First-principles data

According to HSE06, an orthorhombic Ru2PtCuAl2(100) slab in No. 65 (8.3 Å film) has an electron work function of 4.76 eV.

At the HSE06 level, a monoclinic Pt2Ni5(001) slab in No. 12 (17.0 Å film) (remark: doubtful) shows an electron work function of 4.13 eV.

At the HISS level, a rhombohedral Pd2NiGe4(11-20) slab in No. 166 (9.6 Å film) shows an electron work function of 4.79 eV.

At the r²SCAN level, a tetragonal NbV5W4(101) slab in No. 123 (12.0 Å film) shows an electron work function of 3.94 eV.

According to LDA, the (001) surface of Ti2AlO5 in Cmcm (9.7 Å film) has an electron work function of 3.35 eV.

According to PBEsol+D3, a gallium-III(001) slab (11.2 Å film) (remark: doubtful) has an electron work function of 4.15 eV. Measurements on Ga (Cmce) find a work function of 4.35 eV (polycrystal, 273 K, photoemission).

According to r²SCAN, the (110) surface of Ti3Zn2Ga in P4/mmm (4.0 Å film) has an electron work function of 3.81 eV.

At the HSE06 level, a (001)-oriented film of trinickel phosphide (about 10 Å thick, with Cu for the outermost Ni) shows an electron work function of 3.63 eV.

According to r²SCAN, the (110) surface of RuAl8 in I4/mmm (11.9 Å film) has an electron work function of 4.63 eV.

At the GGA-PBEsol level, a tetragonal Y2Pt2Sn(100) slab in No. 127 (3.8 Å film) shows an electron work function of 3.32 eV.

According to r2SCAN+SOC, a monoclinic Pd2Au2AgCu2(001) slab in No. 12 (17.7 Å film) has an electron work function of 4.78 eV.

According to LDA, the (110) surface of TiVAl2 in P4/mmm (3.8 Å film) has an electron work function of 3.94 eV.

At the r2SCAN+rVV10 level, a rhombohedral CoPt2Ni(11-20) slab in No. 166 (12.0 Å film) shows an electron work function of 4.84 eV.

According to HSE06, neutral In on the Te site (site 4 of 6) in a sheet of BiIn2SbTe6 (20-atom cell) (remark: doubtful) has an electron work function of 4.86 eV.

At the GGA-PBEsol level, a tetragonal TaNi4Al5(110) slab in No. 123 (6.0 Å film) shows an electron work function of 4.66 eV.

At the r²SCAN level, a cubic IrCoGe2(110) slab in No. 225 (4.2 Å film) shows an electron work function of 4.73 eV.